Simulation summary

Sn₄O₅ in I4/m by HSE06 => calculated band gap 0.00 eV
ordered CuGe₀.₅Si₀.₅As₂ in I4̄2m by PBEsol (remark: without LO-TO splitting) => top optical phonon 406 cm-1
YScSn₂ in Amm2 by PBEsol => volume 24.9 Å³/atom
YScPt in P4/nmm by r²SCAN => density of states within about 0.2 eV of the Fermi level 1.655 states/eV per atom, Drude plasma energy (mean over directions) 2.968 eV, Drude plasma energy (in the basal plane) 2.881 eV, Drude plasma energy (along c) 3.134 eV, resistivity times mean free path, ρλ (mean over directions) 13.56 10⁻¹⁶ Ω m², resistivity times mean free path, ρλ (in the basal plane) 14.71 10⁻¹⁶ Ω m²
CaLaAuCu in F4̄3m by r²SCAN => density 7.522 g/cm³, mean distance to the nearest neighbour 3.158 Å, lattice constant a 7.294 Å, mean distance from the Au site to its 8 nearest neighbours 3.158 Å
ordered Hf₀.₅Ti₀.₅S₀.₂₅Se₁.₇₅ in P3m1, ε_biax = -1% in the (0001) plane by r2SCAN+D3(BJ) => volume 22.9 Å³/atom
Nb2Ag in I4/mcm, on the lattice of Nb2Pd by HISS => calculated band gap 0.00 eV
HfTa₂Nb₃C₆ in P4/mmm by r2SCAN+D3(BJ)-ATM => energy of formation -0.80 eV/atom
TiSi3C4 in P3m1, +0.8% uniaxial strain along [0001] by GFN1-xTB (tight binding) => calculated band gap 0.48 eV
Na₂MgZrS₄ in P2/m, keeping the Na₂MgZrSe₄ lattice by DSH => calculated smallest direct gap 2.972 eV
ordered Mg₂.₅Cd₀.₅Pt₂Au in I4/mmm by PET-OMat-S (machine-learned potential) => volume 16.8 Å³/atom
TiSi₄C₅ in I4̄ by PET-OMAD-S (machine-learned potential) => volume 10.9 Å³/atom